| Compound | System | Theory | Remark | Core-level O 1s binding-energy shift (relative to its element's mean in the defect-free film) [eV] |
|---|---|---|---|---|
| amorphous InGaZnO4 quenched at 270 K/ps | O atom (neighbours Zn at 1.90 Å (which has 4 O), Zn at 1.95 Å (4 O), In at 2.09 Å (5 O), Zn at 2.09 Å (5 O); 3.29 Å from the defect) at an O vacancy (charge 0; the missing O was bonded to 1 In, 1 Ga and 1 Zn; nearest metals Ga at 1.6 Å, In at 2.4 Å, Zn at 2.5 Å, Zn at 2.8 Å and In at 3.0 Å) | r²SCAN ΔSCF | not checked against measurements; a learned potential made the glass; it may ionize in a larger cell | -0.43 |